First-principles data

compound & space group & case & method & result \\
\hline
iron nickel boride FeNiB$_{2}$ & Pmc2$_{1}$ & superlattice with 1/1 periodicity & PBEsol & avg. distance from Ni to its 7 NNs 2.112 angstrom \\
Fe2MnNiB4 & Pm, no. 6 & SL with (m, n) = (1, 1) & PBEsol & avg. distance from Ni to its 7 NNs 2.128 angstrom; avg. distance from Mn to its 7 NNs 2.140 angstrom \\